Computed values

CoZnB (P4/nmm, no. 129) by MS-PBEl (remark: doubtful: it includes the strain energy of another functional's geometry) → formation energy -0.02 eV per atom
Ga4AlN4As (I-4m2) by HSE → formation energy -0.49 eV per atom
Al<sub>3</sub>CoRu<sub>2</sub>Ti<sub>3</sub> (P-62m, no. 189) by r2SCAN+rVV10 → formation energy -0.56 eV per atom
SnNiSeS<sub>2</sub> (C2/m, no. 12) by LDA (remark: doubtful: it includes the strain energy of another functional's geometry) → formation energy -0.31 eV per atom
TiO<sub>2</sub> (I4/mmm, no. 139) by HSE → formation energy -3.16 eV per atom [observed: TiO2 (phase not stated): formation enthalpy = -218 kcal/mol (291 K, crystalline)]
ordered In<sub>0.5</sub>Ga<sub>1.5</sub>O<sub>3</sub> (Cm, no. 8) by LDA (remark: doubtful: it includes the strain energy of another functional's geometry) → formation energy -2.04 eV per atom
AlPd<sub>2</sub>HfSr (I-4m2, no. 119) by GGA-PBEsol → formation energy -0.57 eV per atom
Pt<sub>3</sub>Pd<sub>2</sub>NiSb<sub>6</sub> (R-3, no. 148) by r²SCAN → formation energy -0.40 eV per atom
AlGaInPTe<sub>3</sub> (Cm, no. 8) by PET-OMat-S (machine-learned potential) → formation energy -0.35 eV per atom
AgLu<sub>2</sub>P<sub>2</sub>O (C2/m, no. 12) by r²SCAN → formation energy -1.75 eV per atom
Zr<sub>2</sub>Hf (P6/mmm, no. 191) by r2SCAN+D3(BJ)-ATM → formation energy -0.05 eV per atom
ZrLa<sub>2</sub>SrO<sub>6</sub> (R-3, no. 148) by r²SCAN → formation energy -3.55 eV per atom
PbSnIn<sub>7</sub> (P312, no. 149) by r2SCAN+SOC → formation energy 0.03 eV per atom
V3Rh2Pt (P4/mmm) by LDA (remark: doubtful: it includes the strain energy of another functional's geometry) → formation energy -0.42 eV per atom
Al<sub>2</sub>Pt<sub>5</sub>La (I4/mmm, no. 139) by SCAN (remark: doubtful: it includes the strain energy of another functional's geometry) → formation energy -1.16 eV per atom
PtTl<sub>2</sub>Br<sub>5</sub>Cl (I4mm, no. 107) by LDA → formation energy -0.85 eV per atom
ordered K<sub>2</sub>S<sub>0.5</sub>Se<sub>0.5</sub> (P4/mmm, no. 123) by PBEsol+D3(BJ) → formation energy -1.17 eV per atom
Mo<sub>7</sub>Ta (P4/mmm, no. 123) by SevenNet-0 (machine-learned potential) → formation energy -0.09 eV per atom
YPt2Zn (P4/mmm) by PET-OMat-S (machine-learned potential) → formation energy -0.82 eV per atom
Cd<sub>2</sub>Hg<sub>2</sub>CaS<sub>5</sub> (Imm2, no. 44) by GGA-PBEsol → formation energy -0.70 eV per atom
In<sub>2</sub>SiSTe<sub>2</sub> (P3m1, no. 156) by GGA-PBEsol (remark: doubtful: it relaxed to a cell whose proportions differ from the given one's by over 8%) → formation energy -0.15 eV per atom
ordered Ga<sub>0.2</sub>Al<sub>0.8</sub>As (I-4m2, no. 119) by GGA-PBEsol → formation energy -0.41 eV per atom
AlCu<sub>2</sub>Ag (I-4m2, no. 119) by GGA-PBEsol → formation energy -0.11 eV per atom
rhombohedral AlF<sub>3</sub> by r²SCAN → formation energy -3.87 eV per atom [observed: formation enthalpy = -1510.4 kJ/mol (hexagonal, 298 K)]
ordered In<sub>0.5</sub>Ga<sub>0.5</sub>As<sub>0.25</sub>P<sub>0.5</sub>Sb<sub>0.25</sub> (P2, no. 3) by HSE → formation energy -0.30 eV per atom
chalcopyrite Ga<sub>0.5</sub>Al<sub>0.5</sub>N by BLYP (remark: doubtful: it includes the strain energy of another functional's geometry) → formation energy -0.93 eV per atom
AlAgCl<sub>3</sub>Br (P1, no. 1) by r²SCAN → formation energy -1.36 eV per atom
Nb<sub>2</sub>ScYO<sub>8</sub> (I-4, no. 82) by MACE-MPA-0 (machine-learned potential) → formation energy -3.18 eV per atom
AuYSrSe<sub>3</sub> (Cmcm, no. 63) by PET-OMAD-S (machine-learned potential) → formation energy -1.49 eV per atom
HfTiNbN3 (I4mm) by HSE (remark: doubtful: it includes the strain energy of another functional's geometry) → formation energy -1.55 eV per atom
IrSiS (P2<sub>1</sub>/c, no. 14) by r2SCAN+rVV10 → formation energy -0.76 eV per atom
GaZnPdRh (F-43m, no. 216) by GGA-PBEsol → formation energy -0.61 eV per atom